We ran GGA-PBEsol on TaFe₄Pd (F-43m, No. 216) and found that its magnetization M is 1.06 μ_B/atom.
We ran r²SCAN on full-Heusler Co₂FeSi (-3.6% uniaxial strain parallel to [001]) and found that its calculated energy gap is 0.00 eV.
When CaSnSb₂O₈ (Cmmm, No. 65) is calculated with WC, the calculated minimum direct band gap is 0.920 eV.
We ran HSE on MgZnSe2 (Pna21) and found that its isotropic aggregate VS is 2.275 km s⁻¹ and its Debye characteristic temperature from elastic data is 260.4 K.
Experimentally, AgInSe2 (chalcopyrite, I-42d) has a bulk modulus of 42 GPa. When silver indium selenide (Pmn2₁, No. 31) is calculated with PET-OMat-S (machine-learned potential), the bulk elastic modulus is 41 GPa.
When CdI2-type hafnium disulfide (+3% [1-100] uniaxial strain, lateral dimensions fixed) is calculated with LDA, the energy relative to the unstrained structure is 8.000 meV atom⁻¹ and the uniaxial stress (+ tensile, − compressive) is 4.294 GPa.
When magnesium aluminate spinel is calculated with r²SCAN+D3(BJ), the calculated minimum direct band gap is 6.304 eV.
When ordered Hf₀.₅Zr₀.₅GeO₄ (Cmmm, No. 65) is calculated with r²SCAN, the mh* (harmonic average over directions) is 1.719 m₀.
When ordered CdS₀.₄Se₀.₂Te₀.₄ (R3m, No. 160) is calculated with Stillinger-Weber (force field) (remark: without LO-TO splitting), the highest phonon wavenumber at q = 0 (without LO–TO splitting) is 354 cm^-1.
When D022 VPt₃ (+1.5% uniaxial strain parallel to [110]) is calculated with r²SCAN (remark: without LO-TO splitting), the highest phonon wavenumber at q = 0 (without LO–TO splitting) is 191 cm^-1.
We ran BEEF-vdW on LiAgGa₂Te₄ (I-42m, No. 121) and found that its elastic stiffness constant C33 is 45.15 GPa, its elastic stiffness constant C44 is 16.75 GPa, its Poisson's ratio (Hill) is 0.304, its polycrystalline P-wave velocity is 3.175 km s⁻¹, its isotropic aggregate VS is 1.685 km s⁻¹ and its Debye characteristic temperature from elastic data is 177.4 K.
When Mg2PN3 (Cmc21) (-1% uniaxial strain along [001]) is calculated with GGA-PBEsol, the energy relative to the unstrained structure is 0.484 meV atom⁻¹ and the uniaxial stress (+ tensile, − compressive) is -1.443 GPa.